Relaxed structures from a DFT study of interstitial Ni at the threading edge (a-type) dislocation in GaN (P63mc)

They can include metastable forms and reference structures, such as a clean host or a free molecule. Learned potentials proposed many of the starting structures, and made any amorphous part.

The defect in the dipole's cell (Ga340N340Ni, charge +1, net moment 1 μB), relaxed in r2SCAN:
681
Lattice="27.1075 0 -0.0001 1.6682 27.6389 -0.0003 0 0 10.3674" pbc="T T T"
Ga 19.432 0.189 0.004
Ga 22.792 0.187 0
Ga 16.031 0.357 0.007
Ga 12.641 0.55 0.004
Ga 9.26 0.709 0.001
Ga 17.808 2.955 0
Ga 14.448 3.114 -0.001
Ga 18.035 8.444 -0.001
Ga 19.641 11.189 0.003
Ga 22.71 11.155 0
Ga 16.608 11.333 0.001
Ga 21.183 13.924 0.006
Ga 18.172 14.075 0.007
Ga 15.191 14.293 0.002
Ga 22.71 16.633 0.012
Ga 19.718 16.777 0.026
Ga 16.761 17.05 0.012
Ga 13.766 17.248 0.005
Ga 10.723 17.377 0
Ga 18.414 19.784 0.041
Ga 15.398 19.981 0.015
Ga 12.319 20.113 0.005
Ga 9.2 20.173 -0.001
Ga 17.285 22.651 0.035
Ga 14.061 22.809 0.009
Ga 10.835 22.901 0.001
Ga 22.774 25.037 0.017
Ga 19.264 25.244 0.032
Ga 15.883 25.428 0.01
Ga 9.239 25.643 -0.001
Ga 12.544 25.583 0.003
Ga 21.284 19.325 0.128
Ga 20.428 22.516 0.102
N 21.158 8.388 1.948
N 24.292 8.409 1.945
N 18.034 8.455 1.949
N 27.405 8.526 1.942
N 14.946 8.602 1.946
N 3.336 8.742 1.934
N 11.933 8.817 1.933
N 6.163 9.15 1.887
N 9.118 9.201 1.881
N 19.647 11.208 1.944
N 22.707 11.171 1.94
N 25.76 11.256 1.935
N 16.618 11.356 1.944
N 1.657 11.464 1.932
N 13.627 11.562 1.938
N 4.589 11.778 1.918
N 10.693 11.836 1.919
N 7.635 11.929 1.913
N 21.188 13.951 1.937
N 24.217 13.978 1.929
N 18.188 14.106 1.945
N 27.204 14.188 1.928
N 15.208 14.321 1.944
N 3.061 14.465 1.927
N 12.231 14.538 1.935
N 6.1 14.631 1.926
N 9.182 14.653 1.928
N 22.708 16.675 1.928
N 25.665 16.889 1.917
N 1.521 17.177 1.928
N 13.779 17.27 1.945
N 4.559 17.35 1.931
N 7.642 17.42 1.935
N 10.73 17.391 1.939
N 21.308 19.559 1.939
N 24.092 19.555 1.89
N 27.009 19.88 1.918
N 2.956 20.058 1.931
N 12.321 20.122 1.949
N 6.068 20.156 1.938
N 9.201 20.177 1.944
N 20.509 22.467 1.938
N 24.912 22.463 1.921
N 28.22 22.687 1.936
N 4.367 22.832 1.945
N 19.434 0.158 1.973
N 22.782 0.15 1.969
N 16.036 0.326 1.97
N 26.197 0.315 1.961
N 2.504 0.508 1.96
N 12.645 0.517 1.968
N 5.902 0.68 1.967
N 9.261 0.687 1.97
N 17.81 2.931 1.965
N 21.122 2.875 1.962
N 24.439 2.913 1.96
N 0.708 3.056 1.96
N 14.448 3.086 1.964
N 4.128 3.255 1.964
N 11.044 3.286 1.968
N 7.59 3.461 1.98
N 19.513 5.633 1.957
N 22.763 5.618 1.955
N 16.25 5.725 1.959
N 26.035 5.684 1.955
N 2.256 5.839 1.958
N 12.936 5.895 1.961
N 5.675 6.11 1.97
N 9.523 6.169 1.97
N 19.734 16.832 1.954
N 16.776 17.079 1.952
N 18.416 19.821 1.969
N 15.4 19.997 1.954
N 17.304 22.629 1.982
N 14.064 22.799 1.962
N 7.607 22.904 1.95
N 10.836 22.893 1.955
N 22.764 24.988 1.99
N 19.278 25.215 1.99
N 26.261 25.209 1.96
N 2.568 25.416 1.954
N 15.889 25.398 1.97
N 5.924 25.57 1.957
N 9.239 25.624 1.961
N 12.548 25.562 1.965
Ga 19.456 2.019 2.593
Ga 22.783 2.013 2.59
Ga 16.092 2.168 2.594
Ga 26.158 2.156 2.59
Ga 2.458 2.345 2.592
Ga 12.704 2.36 2.596
Ga 5.889 2.536 2.596
Ga 9.289 2.547 2.597
Ga 21.134 4.723 2.591
Ga 17.86 4.779 2.591
Ga 24.412 4.759 2.589
Ga 0.628 4.891 2.589
Ga 14.549 4.924 2.591
Ga 4.02 5.087 2.595
Ga 11.165 5.125 2.595
Ga 7.578 5.323 2.633
Ga 19.575 7.475 2.593
Ga 22.733 7.459 2.591
Ga 25.889 7.522 2.59
Ga 16.437 7.565 2.593
Ga 1.904 7.661 2.59
Ga 13.344 7.716 2.592
Ga 4.934 7.873 2.591
Ga 10.344 7.924 2.589
Ga 21.167 10.22 2.593
Ga 24.26 10.242 2.59
Ga 18.088 10.291 2.595
Ga 15.052 10.443 2.592
Ga 27.328 10.361 2.588
Ga 3.23 10.579 2.584
Ga 12.061 10.653 2.586
Ga 6.148 10.944 2.583
Ga 9.145 10.983 2.582
Ga 19.647 13.031 2.596
Ga 22.711 12.99 2.591
Ga 25.769 13.079 2.585
Ga 16.633 13.192 2.594
Ga 1.662 13.299 2.581
Ga 13.649 13.402 2.589
Ga 4.624 13.589 2.584
Ga 10.677 13.643 2.588
Ga 7.646 13.724 2.585
Ga 21.182 15.756 2.596
Ga 24.244 15.783 2.585
Ga 18.183 15.933 2.599
Ga 27.231 16.014 2.578
Ga 15.215 16.16 2.595
Ga 3.09 16.289 2.582
Ga 6.118 16.446 2.585
Ga 12.22 16.36 2.592
Ga 9.179 16.468 2.588
Ga 22.673 18.469 2.576
Ga 19.805 18.671 2.601
Ga 25.653 18.698 2.566
Ga 16.847 18.918 2.604
Ga 1.488 19.008 2.578
Ga 13.822 19.101 2.597
Ga 4.54 19.176 2.582
Ga 7.64 19.245 2.586
Ga 10.745 19.218 2.591
Ga 18.907 21.621 2.579
Ga 26.691 21.686 2.561
Ga 15.63 21.82 2.594
Ga 2.791 21.88 2.574
Ga 6.009 21.985 2.582
Ga 9.217 22.007 2.587
Ga 12.42 21.951 2.591
Ga 20.944 24.189 2.595
Ga 24.592 24.287 2.583
Ga 17.523 24.46 2.593
Ga 28.033 24.508 2.581
Ga 14.173 24.633 2.594
Ga 4.286 24.662 2.583
Ga 7.593 24.739 2.587
Ga 10.876 24.729 2.591
Ga 22.769 26.887 2.593
Ga 19.36 27.05 2.595
Ga 26.199 27.054 2.587
Ga 2.51 27.249 2.587
Ga 15.962 27.237 2.596
Ga 5.904 27.411 2.589
Ga 12.586 27.407 2.594
Ga 9.249 27.47 2.592
Ga 7.655 8.442 2.713
Ga 23.697 21.213 2.697
N 21.134 4.734 4.549
N 24.411 4.776 4.547
N 0.623 4.916 4.547
N 19.578 7.474 4.54
N 22.731 7.46 4.539
N 25.882 7.522 4.535
N 16.448 7.559 4.538
N 1.888 7.654 4.529
N 13.369 7.702 4.531
N 4.905 7.849 4.519
N 10.385 7.895 4.517
N 7.663 8.148 4.507
N 21.167 10.213 4.535
N 24.263 10.235 4.532
N 18.085 10.278 4.536
N 27.335 10.347 4.528
N 15.05 10.424 4.534
N 3.242 10.56 4.522
N 12.056 10.633 4.525
N 6.167 10.899 4.501
N 9.134 10.943 4.498
N 19.64 13.017 4.534
N 22.714 12.98 4.529
N 25.782 13.066 4.523
N 16.623 13.173 4.535
N 1.682 13.279 4.521
N 13.637 13.38 4.532
N 4.644 13.564 4.515
N 10.666 13.62 4.519
N 7.651 13.703 4.512
N 21.179 15.737 4.527
N 24.256 15.77 4.516
N 18.174 15.914 4.538
N 27.246 15.996 4.515
N 15.209 16.141 4.539
N 3.106 16.269 4.52
N 12.213 16.343 4.532
N 6.127 16.431 4.522
N 9.178 16.454 4.525
N 22.698 18.432 4.505
N 19.787 18.632 4.546
N 25.65 18.688 4.493
N 16.858 18.901 4.548
N 1.488 18.993 4.52
N 13.827 19.088 4.543
N 4.543 19.167 4.527
N 7.642 19.238 4.532
N 10.747 19.209 4.537
N 26.667 21.693 4.519
N 2.785 21.885 4.532
N 6.008 21.99 4.538
N 9.221 22.011 4.543
N 12.429 21.952 4.55
N 28.028 24.531 4.545
N 4.284 24.682 4.546
N 7.595 24.755 4.549
N 2.511 27.283 4.55
N 19.456 2.034 4.559
N 22.785 2.033 4.555
N 16.096 2.188 4.557
N 26.16 2.188 4.551
N 2.458 2.379 4.554
N 12.706 2.386 4.56
N 5.891 2.559 4.565
N 9.289 2.567 4.567
N 17.864 4.79 4.55
N 14.559 4.94 4.55
N 4.016 5.115 4.556
N 11.173 5.148 4.558
N 7.585 5.333 4.59
N 23.518 21.296 4.552
N 18.896 21.611 4.57
N 15.644 21.817 4.557
N 20.966 24.222 4.59
N 24.598 24.313 4.553
N 17.53 24.478 4.566
N 14.18 24.648 4.559
N 10.88 24.743 4.553
N 22.772 26.9 4.569
N 19.368 27.068 4.565
N 26.202 27.089 4.552
N 15.966 27.261 4.561
N 5.906 27.437 4.554
N 12.587 27.428 4.56
N 9.251 27.49 4.557
Ga 24.089 19.558 5.138
Ga 24.928 22.478 5.132
Ga 19.436 0.187 5.188
Ga 22.793 0.186 5.181
Ga 16.032 0.357 5.19
Ga 26.206 0.358 5.181
Ga 2.509 0.546 5.181
Ga 12.641 0.55 5.187
Ga 5.904 0.704 5.182
Ga 9.261 0.709 5.185
Ga 21.123 2.897 5.182
Ga 24.444 2.942 5.179
Ga 17.808 2.955 5.183
Ga 0.712 3.092 5.179
Ga 14.448 3.114 5.183
Ga 4.13 3.291 5.18
Ga 11.044 3.321 5.181
Ga 7.591 3.473 5.182
Ga 19.514 5.642 5.18
Ga 22.763 5.629 5.179
Ga 16.254 5.734 5.178
Ga 26.033 5.698 5.176
Ga 2.251 5.854 5.172
Ga 12.943 5.905 5.171
Ga 5.678 6.136 5.168
Ga 9.518 6.202 5.166
Ga 18.035 8.445 5.183
Ga 21.158 8.382 5.182
Ga 24.292 8.404 5.18
Ga 27.403 8.515 5.179
Ga 14.952 8.585 5.182
Ga 3.332 8.722 5.177
Ga 11.944 8.793 5.178
Ga 6.201 9.094 5.158
Ga 9.095 9.146 5.154
Ga 19.641 11.191 5.186
Ga 22.71 11.156 5.183
Ga 25.771 11.239 5.18
Ga 16.609 11.335 5.185
Ga 1.672 11.442 5.175
Ga 13.618 11.537 5.18
Ga 4.614 11.748 5.171
Ga 10.676 11.807 5.173
Ga 7.64 11.903 5.169
Ga 21.185 13.927 5.189
Ga 24.23 13.957 5.181
Ga 18.174 14.079 5.19
Ga 27.227 14.164 5.173
Ga 15.192 14.294 5.185
Ga 3.086 14.439 5.173
Ga 12.214 14.513 5.181
Ga 6.113 14.613 5.174
Ga 9.178 14.636 5.177
Ga 22.715 16.64 5.184
Ga 19.727 16.786 5.195
Ga 25.685 16.872 5.169
Ga 16.764 17.052 5.195
Ga 1.541 17.153 5.171
Ga 13.768 17.248 5.189
Ga 4.572 17.334 5.175
Ga 7.646 17.408 5.178
Ga 10.724 17.377 5.183
Ga 18.426 19.791 5.209
Ga 27.008 19.865 5.162
Ga 2.959 20.05 5.173
Ga 15.405 19.98 5.197
Ga 12.322 20.113 5.188
Ga 6.071 20.152 5.178
Ga 9.202 20.173 5.182
Ga 17.295 22.651 5.191
Ga 28.223 22.698 5.16
Ga 4.371 22.844 5.174
Ga 14.066 22.809 5.189
Ga 7.61 22.914 5.179
Ga 10.838 22.901 5.184
Ga 22.79 25.029 5.196
Ga 19.262 25.247 5.196
Ga 26.276 25.257 5.179
Ga 15.883 25.428 5.192
Ga 2.575 25.451 5.178
Ga 5.928 25.594 5.18
Ga 9.24 25.643 5.183
Ga 12.546 25.583 5.186
Ga 21.314 19.345 5.347
Ga 20.433 22.531 5.318
N 26.202 0.321 7.144
N 2.506 0.511 7.144
N 17.81 2.928 7.148
N 21.121 2.874 7.146
N 24.439 2.914 7.144
N 0.71 3.059 7.143
N 14.45 3.083 7.148
N 4.129 3.256 7.148
N 19.513 5.633 7.14
N 22.762 5.618 7.139
N 16.251 5.724 7.142
N 26.035 5.684 7.139
N 2.256 5.84 7.142
N 12.937 5.894 7.145
N 21.158 8.388 7.131
N 24.292 8.41 7.129
N 18.035 8.455 7.132
N 27.404 8.526 7.125
N 14.947 8.602 7.13
N 3.336 8.742 7.117
N 11.933 8.816 7.116
N 6.163 9.15 7.071
N 9.119 9.201 7.065
N 19.647 11.21 7.127
N 22.707 11.172 7.123
N 25.76 11.257 7.119
N 16.619 11.359 7.128
N 1.658 11.462 7.116
N 13.627 11.562 7.122
N 4.59 11.778 7.102
N 10.694 11.836 7.102
N 7.636 11.928 7.096
N 21.189 13.957 7.121
N 24.215 13.982 7.113
N 18.192 14.112 7.128
N 27.207 14.182 7.111
N 15.209 14.321 7.127
N 3.062 14.463 7.111
N 12.232 14.538 7.118
N 6.101 14.631 7.11
N 9.183 14.653 7.112
N 22.701 16.69 7.102
N 19.747 16.846 7.125
N 25.676 16.875 7.102
N 16.779 17.078 7.135
N 1.524 17.174 7.111
N 4.562 17.349 7.115
N 13.781 17.27 7.129
N 7.644 17.419 7.119
N 10.731 17.391 7.123
N 24.139 19.497 7.051
N 18.413 19.814 7.139
N 27.026 19.883 7.105
N 15.4 19.998 7.138
N 2.967 20.06 7.115
N 12.322 20.122 7.132
N 6.073 20.156 7.122
N 9.203 20.177 7.127
N 25.059 22.513 7.084
N 17.288 22.64 7.145
N 28.262 22.698 7.117
N 4.381 22.835 7.128
N 14.06 22.802 7.144
N 7.611 22.905 7.134
N 10.836 22.894 7.138
N 26.275 25.227 7.145
N 2.575 25.423 7.137
N 5.927 25.572 7.14
N 9.24 25.625 7.145
N 12.547 25.563 7.148
N 19.435 0.151 7.157
N 22.785 0.152 7.151
N 16.04 0.317 7.154
N 12.646 0.517 7.152
N 5.903 0.681 7.151
N 9.261 0.688 7.154
N 11.045 3.286 7.151
N 7.59 3.462 7.163
N 5.675 6.11 7.154
N 9.524 6.169 7.154
N 21.318 19.633 7.203
N 20.539 22.406 7.211
N 22.776 24.981 7.169
N 19.284 25.19 7.16
N 15.889 25.398 7.154
Ga 19.456 2.016 7.777
Ga 22.783 2.014 7.774
Ga 16.094 2.164 7.778
Ga 26.16 2.16 7.774
Ga 2.459 2.347 7.776
Ga 12.704 2.36 7.78
Ga 5.889 2.537 7.78
Ga 9.289 2.547 7.781
Ga 21.133 4.722 7.774
Ga 17.86 4.777 7.775
Ga 24.412 4.76 7.773
Ga 0.628 4.893 7.773
Ga 14.55 4.923 7.775
Ga 4.02 5.088 7.779
Ga 11.166 5.125 7.778
Ga 7.579 5.323 7.817
Ga 19.575 7.475 7.776
Ga 22.733 7.459 7.775
Ga 25.889 7.522 7.774
Ga 16.438 7.565 7.777
Ga 1.904 7.661 7.774
Ga 13.345 7.716 7.776
Ga 4.935 7.872 7.775
Ga 10.345 7.924 7.773
Ga 21.167 10.221 7.777
Ga 24.259 10.242 7.774
Ga 18.089 10.292 7.779
Ga 15.053 10.444 7.776
Ga 27.327 10.361 7.771
Ga 3.231 10.578 7.768
Ga 12.061 10.653 7.77
Ga 6.149 10.943 7.767
Ga 9.145 10.983 7.766
Ga 19.649 13.032 7.78
Ga 22.711 12.991 7.775
Ga 25.767 13.081 7.769
Ga 16.636 13.194 7.778
Ga 1.665 13.295 7.765
Ga 13.65 13.401 7.773
Ga 4.625 13.588 7.767
Ga 10.678 13.643 7.771
Ga 7.647 13.724 7.769
Ga 21.185 15.758 7.783
Ga 24.241 15.786 7.768
Ga 18.19 15.938 7.782
Ga 27.24 16.004 7.763
Ga 15.216 16.159 7.78
Ga 3.094 16.287 7.765
Ga 6.12 16.445 7.769
Ga 12.221 16.36 7.776
Ga 9.18 16.468 7.772
Ga 22.714 18.464 7.776
Ga 19.779 18.658 7.797
Ga 25.69 18.674 7.758
Ga 16.839 18.913 7.79
Ga 1.503 19.005 7.761
Ga 13.82 19.101 7.781
Ga 4.547 19.175 7.766
Ga 7.643 19.244 7.77
Ga 10.746 19.217 7.775
Ga 23.919 21.209 7.754
Ga 18.801 21.608 7.786
Ga 26.763 21.697 7.759
Ga 15.614 21.822 7.78
Ga 2.813 21.882 7.761
Ga 6.016 21.985 7.767
Ga 9.219 22.008 7.771
Ga 12.418 21.951 7.776
Ga 20.95 24.24 7.79
Ga 24.618 24.297 7.771
Ga 17.514 24.463 7.784
Ga 28.044 24.516 7.763
Ga 14.171 24.635 7.779
Ga 4.29 24.665 7.767
Ga 7.595 24.74 7.771
Ga 10.876 24.73 7.775
Ga 22.777 26.889 7.777
Ga 19.362 27.04 7.779
Ga 26.206 27.064 7.772
Ga 15.961 27.237 7.781
Ga 2.514 27.254 7.772
Ga 5.905 27.413 7.773
Ga 12.586 27.408 7.778
Ga 9.25 27.471 7.775
Ga 7.656 8.441 7.897
Ni 21.667 21.298 8.337
N 23.45 21.273 9.601
N 19.455 2.034 9.742
N 22.785 2.033 9.739
N 16.096 2.187 9.74
N 26.159 2.186 9.735
N 2.458 2.378 9.738
N 12.706 2.386 9.743
N 5.89 2.559 9.749
N 21.134 4.733 9.732
N 17.863 4.79 9.733
N 24.411 4.776 9.731
N 0.622 4.915 9.731
N 14.559 4.94 9.734
N 4.016 5.115 9.74
N 11.173 5.148 9.742
N 19.578 7.473 9.724
N 22.731 7.46 9.722
N 25.882 7.522 9.718
N 16.448 7.558 9.721
N 1.888 7.654 9.712
N 13.368 7.702 9.714
N 4.905 7.849 9.703
N 10.385 7.895 9.701
N 7.663 8.148 9.691
N 21.166 10.213 9.719
N 24.263 10.234 9.715
N 18.084 10.277 9.72
N 27.335 10.347 9.711
N 15.049 10.424 9.717
N 3.242 10.561 9.707
N 12.056 10.633 9.709
N 6.167 10.899 9.685
N 9.134 10.943 9.682
N 19.639 13.015 9.717
N 22.713 12.979 9.712
N 25.781 13.066 9.706
N 16.621 13.171 9.718
N 1.68 13.281 9.706
N 13.636 13.38 9.715
N 4.643 13.565 9.699
N 10.665 13.62 9.703
N 7.65 13.703 9.696
N 21.174 15.735 9.713
N 24.251 15.767 9.697
N 18.17 15.908 9.719
N 27.24 16.001 9.701
N 15.206 16.139 9.722
N 3.102 16.271 9.704
N 12.211 16.343 9.715
N 6.125 16.432 9.706
N 9.177 16.454 9.709
N 22.698 18.412 9.679
N 19.748 18.605 9.712
N 25.624 18.7 9.687
N 16.846 18.897 9.733
N 1.478 18.995 9.703
N 13.822 19.088 9.726
N 4.537 19.167 9.711
N 7.639 19.238 9.716
N 10.745 19.209 9.721
N 18.84 21.6 9.744
N 26.624 21.693 9.717
N 15.635 21.82 9.742
N 2.771 21.885 9.72
N 6.003 21.99 9.723
N 9.218 22.011 9.727
N 12.425 21.953 9.733
N 24.581 24.303 9.739
N 28.023 24.527 9.728
N 14.178 24.648 9.743
N 4.281 24.681 9.73
N 10.878 24.743 9.737
N 7.593 24.754 9.732
N 19.365 27.064 9.746
N 26.199 27.084 9.738
N 2.509 27.28 9.735
N 15.965 27.262 9.745
N 5.905 27.437 9.738
N 12.586 27.429 9.744
N 9.25 27.49 9.741
N 9.289 2.567 9.751
N 7.585 5.333 9.774
N 20.965 24.249 9.752
N 17.529 24.476 9.754
N 22.773 26.905 9.751
Ga 9.517 6.202 10.349
Ga 6.201 9.094 10.342
Ga 9.094 9.146 10.338
Ga 24.049 19.563 10.338
Ga 24.853 22.467 10.329
Ga 26.204 0.355 10.365
Ga 2.508 0.544 10.365
Ga 5.904 0.704 10.366
Ga 21.123 2.897 10.366
Ga 24.443 2.942 10.363
Ga 0.711 3.091 10.363
Ga 4.13 3.291 10.364
Ga 11.043 3.321 10.365
Ga 7.59 3.473 10.366
Ga 19.514 5.642 10.364
Ga 22.763 5.629 10.363
Ga 16.254 5.734 10.361
Ga 26.033 5.698 10.359
Ga 2.251 5.854 10.355
Ga 12.943 5.904 10.355
Ga 5.678 6.136 10.352
Ga 21.158 8.382 10.366
Ga 24.292 8.404 10.364
Ga 27.403 8.515 10.362
Ga 14.951 8.585 10.365
Ga 3.332 8.723 10.361
Ga 11.944 8.793 10.361
Ga 25.771 11.239 10.363
Ga 1.671 11.443 10.359
Ga 13.617 11.536 10.364
Ga 4.614 11.749 10.354
Ga 10.676 11.807 10.357
Ga 7.639 11.903 10.353
Ga 24.229 13.955 10.365
Ga 27.224 14.167 10.358
Ga 3.085 14.44 10.357
Ga 12.214 14.513 10.365
Ga 6.112 14.613 10.358
Ga 9.178 14.636 10.36
Ga 25.674 16.875 10.355
Ga 1.537 17.154 10.356
Ga 4.57 17.335 10.36
Ga 7.644 17.408 10.362
Ga 26.994 19.864 10.351
Ga 2.952 20.049 10.358
Ga 6.067 20.152 10.362
Ga 28.202 22.697 10.352
Ga 4.363 22.843 10.359
Ga 7.606 22.914 10.364
Ga 26.269 25.249 10.364
Ga 2.571 25.448 10.362
Ga 5.926 25.593 10.363
